DFT results

| crystal | space group | theory | remark | result |
|---|---|---|---|---|
| CaSn2O5 | #15 | AM05 | - | mh* (harmonic average over directions) 2.174 m₀ |
| Zr3Pd4Bi2As2 | #121 | LDA | - | mh* (harmonic average over directions) 1.079 m₀; alloy formation enthalpy from the I-42m parent compounds Zr3Pd4As4 and Zr3Pd4Bi4 41.74 meV per atom |
| CdMg3Se2STe | #8 | LAK | doubtful | mh* (harmonic average over directions) 0.600 m₀ |
| CdHgZn2S4 | #8 | HLE16 | - | mh* (harmonic average over directions) 0.683 m₀ |
| Cd2Mg3SSe4 | #160 | r2SCAN+rVV10 | - | mh* (harmonic average over directions) 0.505 m₀ |
| Cs2CdS2 | Ibam | r2SCAN | doubtful | mh* (harmonic average over directions) 2.034 m₀ |
| Ag2Sc2SSe3 | C2 | SG4 | - | mh* (harmonic average over directions) 1.271 m₀; Hill-averaged shear modulus GH 6.65 GPa; VRH Young's modulus 18.40 GPa; Γ-point frequency of the computational cell's topmost phonon branch 346.2 1/cm; Hill-averaged Poisson ratio 0.384; polycrystalline longitudinal sound velocity 2.725 km s⁻¹ |
| CdZnAlIn3O8 | #160 | optPBE-vdW | doubtful | mh* (harmonic average over directions) 1.330 m₀ |
| SrSn4Se5 | #71 | rev-vdW-DF2 | doubtful: the gap is so narrow that the bands may be inverted | mh* (harmonic average over directions) 0.100 m₀ |
| SrHfF6 | #225 | SCAN+rVV10 | doubtful | mh* (harmonic average over directions) 6.053 m₀ |
| Bi4S3OCl4 | #156 | PBEsol | - | mh* (harmonic average over directions) 0.698 m₀ |
| Sc2In2AlN5 | #160 | r2SCAN+D3(BJ)-ATM | - | mh* (harmonic average over directions) 0.574 m₀ |